DFT results

Compound & System & Method & E$_{surf}$ [J/m²] \\
\hline
ilmenite magnesium metastannate & (10$\bar{1}$4)-oriented surface & r2SCAN & 1.31 \\